Computed values

* Ni(cyclo[C(CHCH3)CHCHCHCH])(EtCp) adsorbed on Ni/Si-terminated NiSi(111) precovered with 1.3 (EtCp) per nm², 1.54 nm² surface supercell: rev-vdW-DF2 (remark: this method missed its lab check on clean surfaces) formation energy w.r.t. Ni(s) + CH$_4$(g) + H$_2$(g) 12.68 eV
* interstitial H near the interface of Al2O3 on Al0.25Ga0.75N(0001), 5.1 Å into the amorphous Al2O3 from interface 1, the Ga face, (0001), of Al0.25Ga0.75N against Al2O3, bonded to 1 O at charge +1, bonded to 2 Al at charge -1, Fermi level at the VBM of Al0.25Ga0.75N, against H2 molecules: HISS (remark: one site in one model; its depth differs with its charge; not checked against measurements) formation energy, charge state -1 4.21 eV
* C$_2$H$_5$ adsorbed on the (111) surface of Ir precovered with 2.5 Me-amd per nm², 1.61 nm² cell, Me-amd: N,N'-dimethylacetamidinate: RPBE//rev-vdW-DF2 (remark: the same calculation in rev-vdW-DF2 missed its lab check on clean surfaces) ΔE$_{form}$ (ref. CH$_4$(g) and H$_2$(g)) 2.01 eV
* CH$_2$OH/Ru(10-15) with 1.8 EtCp nm⁻² preadsorbed, 1.69 nm² surface supercell: r2SCAN+rVV10//rev-vdW-DF2 (remark: the same calculation in rev-vdW-DF2 missed its lab check on clean surfaces) formation energy relative to CH$_4$(g), H$_2$O(g) and H$_2$(g) 0.67 eV
* SiH3SiH2SiH2 adsorbed on Ru/Si-terminated CsCl-type RuSi(110) precovered with 12.3 O per nm², 0.97 nm² cell: optB88-vdW//rev-vdW-DF2 (remark: the same calculation in rev-vdW-DF2 missed its lab check on clean surfaces; the surface itself rearranges; the layer rearranges into a lower form than its reference; the search may have missed a lower arrangement of the layer; may include a further rebuilding of the surface) ΔE$_{form}$ (ref. SiH$_4$(g) and H$_2$(g)) -0.19 eV
* H_i defect in amorphous In-Ge oxide, cation ratio In:Ge = 5:1, mean over sites, E$_F$ = E$_{CBM}$, vs. ½H$_2$: DFT-r2SCAN (remark: a learned potential made the glass; not checked against measurements) formation energy of the defect in the +1 charge state -1.30 eV, defect formation energy ΔE$_f$(q = -1) with q = -1 limited to hydride geometries 1.56 eV
* AlClI$_3$ adsorbed on the ZrAl$_3$(110) surface, D0₂₃ structure, Al-terminated: optB88-vdW//rev-vdW-DF2 (remark: the same calculation in rev-vdW-DF2 missed its lab check; some starts fell apart, so it may be short-lived) formation energy taking Al(s), HCl(g), HI(g) and H$_2$(g) as the reference states -6.39 eV
* adsorbed N atom on CO-precovered Rh(111), CO precoverage 9.9 × 10¹⁴ cm⁻², 1.01 nm² surface supercell: r2SCAN+rVV10//rev-vdW-DF2 (remark: the same calculation in rev-vdW-DF2 missed its lab check on clean surfaces; the slab's lower magnetic state isn't used) ΔE$_{form}$ (ref. NH$_3$(g) and H$_2$(g)) 1.05 eV, ΔΔE_ads vs. clean surface (positive = weaker binding) 0.70 eV